{"compound": "4H-CSi", "system": "nearest-neighbor B_C–B_C pair, 4H polytype, charge -1, spin 1/2, on the quasi-cubic site of C and the quasi-cubic site of C, about Cs symmetry", "method": "r²SCAN on HSE06 geometries", "net spin on all the B atoms [electrons]": 0.45, "net spin on all the C atoms [electrons]": 0.30, "net spin on all the Si atoms [electrons]": 0.25}
{"compound": "Si", "system": "nearest-neighbor Crᵢ–B_Si pair, charge state +1, S = 2, approximately Cs symmetry", "method": "r²SCAN on HSE06 geometries", "net spin on all the B atoms [electrons]": 0.03, "net spin on all the Cr atoms [electrons]": 3.42, "net spin on all the Si atoms [electrons]": 0.55}